crystal	symmetry	theory	effective electron mass in the b direction [m_0]	effective mass of electrons at an angle of 15° to the crystallographic c axis [m_0]	effective mass of electrons at an angle of 15° to the normal of the (100) plane [m_0]
MgGe(PO₄)₂	C2/m	r2SCAN	0.45	0.71	0.75